Computed values

At the r²SCAN on HSE06 geometries level, substitutional Co on the Ti site in tetragonal strontium titanium trioxide (No. 140) (charge +1, spin 1, about C1 symmetry, nucleus: O with 1 Co at 1.85 Å, 1 Ti at 2.14 Å and 4 Sr at 2.69 to 2.76 Å, 1.85 Å from the atom with the most spin) (remark: a lower, rearranged state exists; some of the distortion may be the host's own; in a test radical the isotropic part was over 25% off the all-electron value) shows an isotropic ¹⁷O hyperfine coupling a of -0.77 MHz and an axial ¹⁷O hyperfine coupling b (A∥ = a + 2b) of 6.00 MHz.

At the DD-PBE0 on HSE06 geometries level, a defect pair of substitutional Nb on the Zr site and substitutional Sc on the Zr site in baddeleyite (zirconium(IV) oxide) (charge -1, spin 1/2, about C1 symmetry, nucleus: Nb with 7 O at 1.96 to 2.31 Å, part of the defect and with the most spin) (remark: transition-metal guests' couplings missed their lab check; the orbital term is left out, and may be large) shows an axial ⁹³Nb hyperfine coupling b (A∥ = a + 2b) of 109 MHz.

At the GGA-PBEsol level, Cu diffusion along the Σ5 (210)[001] symmetric tilt grain boundary in fcc Ir (remark: the same calculation in r2SCAN missed its lab check) shows an activation energy including any defect formation (along [001]) of 2.21 eV, an activation energy including any defect formation (along [1-20]) of 2.92 eV, an activation energy in the easiest direction minus the bulk's of -2.16 eV and an activation energy in the easiest direction minus the bulk's, plus the segregation energy of -2.36 eV.

At the r²SCAN level, an O atom (bonded to 3 Ga; 3.29 Å from the defect) at interstitial H (charge -1; as H on metal; nearest metals Ga at 1.6 Å, Ga at 1.8 Å, Ga at 3.3 Å, Ga at 3.3 Å and Ga at 3.4 Å) in Ga2O3 with an amorphous structure (remark: not checked against measurements; a learned potential made the glass; usually not the lowest form at this charge; without the cell's charged background, about 0.2 eV higher per unit of positive charge; with the core hole its sign may differ) shows an initial-state O 1s binding-energy shift (relative to its element's mean in the defect-free film) of -0.33 eV and an initial-state O 1s binding-energy shift (relative to the same atom without the defect) of -0.48 eV.

According to HSE, substitutional Re on the Hf site in 1T-hafnium(IV) sulfide has a distance from the Re atom to its nearest neighbour, S (charge 0) of 2.45 Å, a displacement of the Re atom from the lattice site (charge 0) of 0.01 Å, a distance from the Re atom to its nearest neighbour, S (charge -1) of 2.45 Å and a displacement of the Re atom from the lattice site (charge -1) of 0.05 Å.

According to rev-vdW-DF2//r²SCAN+rVV10, the etch step SF4(g) → F (on 1 W) + SF3 (on 1 O) (SF4 breaking its S-F bond) on bare (001) surface of monoclinic WO3 (A = 1.08 nm² per surface cell) (remark: not checked against measurements; a higher saddle may lie on the way) has an activation barrier (from the adsorbed state) of 1.21 eV, a transition-state energy (relative to the separated reactants) of 0.44 eV, a reverse barrier of 0.60 eV and an overall barrier (largest rise from any state to a later one) of 1.21 eV.

According to r²SCAN on HSE06 geometries, a defect pair of substitutional C on the O site and substitutional Zr on the Si site in low quartz (silicon(IV) oxide) (charge +1, spin 1/2, about C1 symmetry, nucleus: Si with 3 O at 1.60 to 1.72 Å and 1 C at 1.82 Å, 1.82 Å from the atom with the most spin) (remark: a lower, rearranged state exists; the isotropic part lacks core polarization) has an isotropic ²⁹Si hyperfine coupling a of 27.4 MHz and an axial ²⁹Si hyperfine coupling b (A∥ = a + 2b) of -3.61 MHz.

At the r²SCAN level, substitutional Bi on the Hf site in hafnon (hafnium(IV) silicate) (net charge +1 e) (remark: such values missed their lab check; the frozen core may make Si's shifts 10 to 20% too large) shows an initial-state Si 2p binding-energy shift from the perfect crystal (mean over 2 atoms 3.0 Å from the defect's centre) of 0.50 eV and an initial-state Si 2p binding-energy shift from the perfect crystal (mean over 4 atoms 3.6 Å from the defect's centre) of 0.46 eV.